Computed values

Sn4SbAs2 (I-42m), (101) surface, 15.7 Å film / DFT (LDA) (remark: doubtful: it includes the strain energy of another functional's geometry) / E_surf 0.64 J m-2
TiNi₃Zn₂(101̄0) surface (P3̄m1), 3.5 Å film / DFT (PBEsol) / E_surf 2.09 J m-2
Ag (Fm-3m), (311) surface, 15.9 Å film / PET-OMat-S (machine-learned potential) / E_surf 0.83 J m-2 [expt.: Ag (Fm-3m): mean surface energy 1.14 J/m² (crystal-vapor)]
TiGa (I41/amd), (001) surface, 19.2 Å film / DFT (PBEsol) / E_surf 1.58 J m-2
HfPdNiAl(112̄0) surface (P6̄m2), 8.3 Å film / HISS (remark: doubtful: it includes the strain energy of another functional's geometry) / E_surf 2.08 J m-2
Pd₄BiAs₃(010) surface (Imm2), 12.0 Å film / PET-MAD-S 1.6 (machine-learned potential) / E_surf 0.96 J m-2
ordered Zr₀.₅Ti₀.₅As(112̄0) surface (P3̄m1), 5.5 Å film / DFT (r2SCAN) / E_surf 1.49 J m-2
ZrPt₈(100) surface (I4/mmm), 8.4 Å film / SevenNet-0 (machine-learned potential) / E_surf 1.51 J m-2
MgBiS₂Br(100) surface (C2/m), 18.9 Å film / hybrid DFT (HSE06) / E_surf 0.33 J m-2
In₅NAs₃Sb(112̄0) surface (R3m), 8.4 Å film / PET-OMAD-S (machine-learned potential) / E_surf 0.31 J m-2
WMo₂Cr(110) surface (P4mm), 4.3 Å film / r²SCAN+rVV10 / E_surf 3.37 J m-2
HfPdSi (Pnma), (001) surface, 3.8 Å film / PET-OMAD-S (machine-learned potential) / E_surf 2.23 J m-2
Zr₂NbBi(110) surface (P4/mmm), 15.5 Å film / vdW-DF-cx (remark: doubtful: it includes the strain energy of another functional's geometry) / E_surf 1.54 J m-2
CeRuSi3 (I4mm), (100) surface, 8.3 Å film / PET-OMat-S (machine-learned potential) / E_surf 1.35 J m-2
Hf₆FeNi(100) surface (I4/mmm), 4.5 Å film / hybrid DFT (HSE06) (remark: doubtful: it includes the strain energy of another functional's geometry) / E_surf 1.69 J m-2
Y4ZnGa3 (Imm2), (100) surface, 6.0 Å film / BEEF-vdW (remark: doubtful: it includes the strain energy of another functional's geometry) / E_surf 1.21 J m-2